amorphous HfO2 with 6.7 OH/nm², (cyclopentadienyl)tris(dimethylamido)hafnium adsorbed on a full inhibitor layer of 2,2,6,6-tetramethyl-3,5-heptanedione (enol) (bound by Hthd + OH* → C11H19O2* + H2O; 1.7 per nm²), less one molecule per cell,, surface cell area 1.19 nm² by rev-vdW-DF2//r2SCAN+rVV10 (remark: not checked against measurements; one patch of a glass that a learned potential made) => adsorption energy of the intact molecule, negative when bound -0.91 eV
methylated amorphous SiO2 with 2.8 Si-CH3/nm² and 1.4 OH/nm² (model of SiOCH), tricarbonyl(trimethylenemethane)ruthenium adsorbed on a full inhibitor layer of tris(dimethylamino)(methyl)silane (bound by SiMe(NMe2)3 + H* → SiC5H15N2* + C2H7N; 0.7 per nm²), surface cell area 1.45 nm² by rev-vdW-DF2//r2SCAN+rVV10 (remark: not checked against measurements; one patch of a glass that a learned potential made; the slab may have a lower form) => adsorption energy of the intact molecule, negative when bound -0.50 eV
amorphous TiO2 with 4.1 OH/nm², tetrakis(dimethylamido)titanium adsorbed on a full inhibitor layer of acetic acid (bound by AcOH + OH* → C2H3O2* + H2O; 4.1 per nm²), less one molecule per cell,, surface cell area 1.46 nm² by optB88-vdW//r2SCAN+rVV10 (remark: not checked against measurements; one patch of a glass that a learned potential made) => adsorption energy of the intact molecule, negative when bound -1.10 eV
amorphous Si3N4 surface with 4.3 NH2 nm⁻² and 4.3 NH nm⁻², bis(ethylcyclopentadienyl)ruthenium adsorbed on a full inhibitor layer of dichlorodimethylsilane (bound by SiMe2Cl2 + H* → SiC2H6Cl* + HCl; 2.6 per nm²), surface cell area 1.16 nm² by HSE06-D3(BJ)//r2SCAN+rVV10 (remark: not checked against measurements; one patch of a glass that a learned potential made; the slab has a lower form) => adsorption energy of the intact molecule, negative when bound -0.89 eV
bare TiN(100), bis(ethylcyclopentadienyl)ruthenium adsorbed on a full inhibitor layer of chlorotrimethylsilane (bound by SiMe3Cl → SiC3H9* + Cl*; 2.2 per nm²), 1.78 nm² cell by rev-vdW-DF2//r2SCAN+rVV10 (remark: not checked against measurements) => adsorption energy of the intact molecule, negative when bound -0.71 eV
clean (110) surface of tungsten, bis(ethylbenzene)molybdenum adsorbed on a full inhibitor layer of trimethoxy(propyl)silane (bound by Si(nPr)(OMe)3 → SiC5H13O2* + CH2O* + ½ H2; 2.0 per nm²), surface cell area 1.48 nm² by r2SCAN+rVV10 (remark: not checked against measurements; the reference layer relaxed to a lower form) => adsorption energy of the intact molecule, negative when bound -0.87 eV
amorphous Al2O3 with 7.2 OH/nm², tricarbonyl(cycloheptatriene)molybdenum adsorbed on a full inhibitor layer of aniline (bound by aniline + OH* → C6H6N* + H2O; 4.5 per nm²), less one molecule per cell,, surface cell area 1.11 nm² by HSE06-D3(BJ)//r2SCAN+rVV10 (remark: not checked against measurements; one patch of a glass that a learned potential made; the slab has a lower form) => adsorption energy of the intact molecule, negative when bound -0.75 eV
AlN(0001) slab in which three of every four top aluminum atoms carry NH2 and the fourth carries NH3, acetic acid adsorbed, surface cell area 1.00 nm² by optB88-vdW//r2SCAN+rVV10 (remark: not checked against measurements; the polar slab has an unscreened field) => adsorption energy of the intact molecule, negative when bound -0.61 eV
clean (0001) surface of ruthenium, (1-ethyl-1,4-cyclohexadiene)(ethylbenzene)ruthenium adsorbed on a full inhibitor layer of acetylacetone (enol) (bound by Hacac → C5H7O2* + ½ H2; 2.5 per nm²), surface cell area 1.57 nm² by r2SCAN+rVV10 (remark: not checked against measurements) => adsorption energy of the intact molecule, negative when bound -1.04 eV
clean (111) surface of copper, RuO4 adsorbed on a full inhibitor layer of acetic acid (bound by AcOH → C2H3O2* + ½ H2; 6.7 per nm²), less one molecule per cell,, surface cell area 1.48 nm² by r2SCAN+rVV10 (remark: not checked against measurements; the inhibitors move aside, over an unknown barrier) => adsorption energy of the intact molecule, negative when bound -2.45 eV
bare Mo(110), pentakis(dimethylamido)tantalum adsorbed, 1.12 nm² cell by optB88-vdW//r2SCAN+rVV10 (remark: not checked against measurements; the adsorbed molecule has a nearly broken bond) => adsorption energy of the intact molecule, negative when bound -2.02 eV
adsorbate-free Si(100) with p(2×2) dimer buckling, GeH4 adsorbed, surface cell area 1.18 nm² by optB88-vdW//r2SCAN+rVV10 (remark: not checked against measurements) => adsorption energy of the intact molecule, negative when bound -0.48 eV
amorphous Ta2O5 with 4.7 OH/nm², (cyclopentadienyl)tris(dimethylamido)hafnium adsorbed, surface cell area 1.27 nm² by optB88-vdW//r2SCAN+rVV10 (remark: not checked against measurements; one patch of a glass that a learned potential made; the slab has a lower form) => adsorption energy of the intact molecule, negative when bound -2.04 eV